First-principles data

Formula	Symmetry	Case	Functional	Remark	Result	experiment
GeSi2	Cm, no. 8	neutral Si-site vacancy (site 3 of 8), 24 atoms/cell	GGA-PBEsol	-	avg. 1NN radial relaxation around the defect (+ outward, − inward) -0.178 angstrom; largest displacement of a host atom 0.366 angstrom	-
(010)-oriented silver sulfide surface	Cmcm, no. 63	11.1 Å thick film	GGA-PBE	-	avg. NN distance rNN 2.419 angstrom; film thickness measured between the outermost atomic centers 10.21 angstrom; min. internuclear distance 2.392 angstrom	-
Au2P3	C2/m, no. 12	-	SevenNet-l3i5 (machine-learned potential)	-	formation energy per atom -0.13 eV per atom	formation enthalpy = -23.3 kcal/mol (298 K)
ordered Ge1.5Si1.5N4	Pm, no. 6	-	HSE	-	calculated widest band gap in the vicinity of the Fermi level 4.694 eV; calculated gap between the highest occupied and lowest unoccupied levels 4.694 eV	-
costibite CoSbS	Pmn21	(100) surface, 5.4 Å film	PET-OMat-S (machine-learned potential)	-	surface energy per unit area 0.96 J/m^2	-
ordered InTe0.5Se0.5	Pmn2_1, no. 31	two-dimensional (2D) nanosheet, 2 layers thick	r2SCAN+D3(BJ)	-	electron effective mass m* 0.17 m0	-
(10-10)-oriented 2H-gallium antimonide surface	-	15.2 Å thick film	revPBE	doubtful: it includes the strain energy of another functional's geometry	surface energy per unit area 0.32 J/m^2	-
(001)-oriented body-centered cubic molybdenum surface	-	7.9 Å thick film	PET-OMAD-S (machine-learned potential)	-	surface energy per unit area 3.61 J/m^2	Mo (bcc, Im-3m): mean surface energy = 2.2 J/m²
aluminum diboride	-	thin film exposing the (10-11) face, ≈12 Å thick, Al → Mn substitution at the outermost Al sites	GGA-PBEsol	-	total magnetic moment per atom 0.32 μB per atom	-
Cd5Hg2SeTe6	Imm2, no. 44	neutral Cd-on-Hg antisite, 28 atoms/cell	r²SCAN	-	avg. 1NN radial relaxation around the defect (+ outward, − inward) -0.007 angstrom; largest displacement of a host atom 0.013 angstrom	-
ordered AlAs0.25P0.75	P-43m, no. 215	-	WC	-	electron effective mass m* 0.30 m0	-
ordered Si0.5Ge0.25Sn0.25	P-4m2, no. 115	neutral Sn self-interstitial, referenced to the elemental phases, 32 atoms per supercell, biaxial ε∥ = +2% in (001)	optB86b-vdW	doubtful: it includes the strain energy of another functional's geometry	formation energy 3.20 eV	-
(100)-oriented ordered In0.2Ga0.8As surface	Imm2, no. 44	4.1 Å thick film	WC	-	EA 3.57 eV	-
ordered SnPtS3.5Se0.5	P3m1, no. 156	neutral Sn-site vacancy (next to 6 S), 36 atoms/cell	GGA-PBEsol	doubtful: the moment doesn't fit the electron count, so bands are partly filled on this k-mesh	calculated gap between the highest occupied and lowest unoccupied levels 0.000 eV	-
TaNbCS	Imm2	(010) surface, 9.5 Å film	MACE-MPA-0 (machine-learned potential)	-	surface energy per unit area 1.54 J/m^2	-
BaPbTi2O6	I4mm, no. 107	-	GGA-PBE	doubtful	hole eff. mass (directional harmonic avg.) 1.550 m0	-